{"compound": "MoNb2V", "space_group": "F-43m", "system": "(110) facet, 8.9 Å film", "method": "hybrid DFT (HSE06)", "remark": "doubtful: it includes the strain energy of another functional's geometry", "E_surf [J m⁻²]": 2.5}
{"compound": "Mg4La2PdAu", "space_group": "Amm2", "system": "Pt substituting for Au, 1 in 4", "method": "hybrid DFT (HSE06)", "remark": "doubtful: it includes the strain energy of another functional's geometry", "energy of substitution [eV]": -1.0}
{"compound": "BaCu2HfSe4", "space_group": "I222", "system": "(001) facet, 12.7 Å film", "method": "hybrid DFT (HSE06)", "mean distance to the closest neighbouring atom [angstrom]": 2.480, "extent of the slab's atomic coordinates along the surface normal [angstrom]": 11.61, "minimum nearest-neighbour distance [angstrom]": 2.303}
{"compound": "Se4SnV", "space_group": "C2/m", "system": "2D form, 1 layer", "method": "rVV10", "work function φ [eV]": 5.6}
{"compound": "Ag3AuBa3", "space_group": "C2/m", "system": "(001) facet, 15.9 Å film", "method": "r2SCAN+SOC", "N(E) within ~0.2 eV of EF [states/eV per atom]": 0.582}
{"compound": "Mg4PtPdGe2", "system": "(11-20) film, about 9 Å thick, with Hg for the outermost Mg", "method": "hybrid DFT (HSE06)", "calculated band gap [eV]": 0.0}
{"compound": "HfNi4P2", "space_group": "P4_2/mnm", "system": "(001) facet, 7.1 Å film", "method": "DFT (r2SCAN)", "N(E) within ~0.2 eV of EF [states/eV per atom]": 0.665}
{"compound": "Au7CuPd2Sn6", "space_group": "Pm", "system": "Li substituting for Au (site 6 of 7), 1 in 14", "method": "r2SCAN+SOC", "N(E) within ~0.4 eV of EF [states/eV per atom]": 0.336}
{"compound": "kotulskite (PdTe)", "space_group": "P6_3/mmc", "method": "PET-MAD-S 1.6 (machine-learned potential)", "heat of formation [eV per atom]": -0.4, "experiment": "formation enthalpy -0.2 eV/atom (298 K)"}
{"compound": "Sb3SeZr5", "space_group": "P6_3/mcm", "system": "P substituting for Se, 1 in 4", "method": "DFT-PBEsol", "energy of substitution [eV]": -0.5}
{"compound": "Pb5S6Sn", "space_group": "C2/m", "system": "(010) facet, 6.2 Å film", "method": "hybrid DFT (HSE06)", "calculated band gap [eV]": 0.0}
{"compound": "In6Y", "system": "(100) thin film, about 10 Å thick, with Zn for the outermost In", "method": "hybrid DFT (HSE06)", "N(E) within ~0.2 eV of EF [states/eV per atom]": 0.564}
{"compound": "CGa2Ti6", "space_group": "P-62m", "method": "DFT (r2SCAN)", "a [angstrom]": 6.933, "c [angstrom]": 3.185}
{"compound": "As4S3Sc8", "space_group": "C2/m", "system": "In substituting for Sc (next to 3 As and 2 S), 6.25% In", "method": "r2SCAN-L", "N(E) within ~0.4 eV of EF [states/eV per atom]": 0.423}
{"compound": "GdPdTl", "space_group": "P-62m", "system": "(10-10) facet, 20.0 Å film", "method": "DFT (r2SCAN)", "N(E) within ~0.2 eV of EF [states/eV per atom]": 0.632, "spin polarization ratio near the Fermi energy [%]": -1.78, "largest on-site spin moment [Bohr magnetons]": 7.250}
{"compound": "TiV2", "space_group": "I4/mmm", "system": "(110) surface, 4.3 Å film", "method": "r2SCAN+D3(BJ)-ATM", "E_surf [J m⁻²]": 2.6}
{"compound": "AlCe2Ru2", "system": "(010) thin film, about 10 Å thick", "method": "BEEF-vdW", "N(E) within ~0.2 eV of EF [states/eV per atom]": 3.071}
{"compound": "HfS2Se2V", "space_group": "Cm", "method": "PBEsol+SOC", "net magnetic moment μ [μB/atom]": 0.2}
{"compound": "LaAuS2", "space_group": "Pbcm", "system": "Cl substituting for S (5-fold site), 1 in 16", "method": "PBEsol+D3(BJ)", "calculated widest band gap in the vicinity of the Fermi level [eV]": 1.126, "calculated gap between the highest occupied and lowest unoccupied levels [eV]": 0.000}
{"compound": "Ba2BiNSr", "space_group": "P4/mmm", "method": "hybrid DFT (HSE06)", "remark": "doubtful", "calculated widest band gap in the vicinity of the Fermi level [eV]": 0.257}
{"compound": "Ca5CoO6", "space_group": "C2/m", "method": "DFT-PBEsol", "largest on-site spin moment [Bohr magnetons]": 2.546}
{"compound": "cubic Al3Ti", "system": "(111) facet, 11.4 Å film", "method": "DFT (r2SCAN)", "E_surf [J m⁻²]": 1.1}
{"compound": "CsLi3Nb4S12", "space_group": "Im-3", "method": "hybrid DFT (HSE06)", "heat of formation [eV per atom]": -1.0}
{"compound": "Al5TaTi4", "space_group": "P4/mmm", "method": "EAM (force field)", "remark": "doubtful: it relaxed to a cell whose proportions differ from the given one's by over 8%", "frequency of the lowest Γ-point optical mode (negative values denote imaginary frequencies) [cm-1]": 31.48}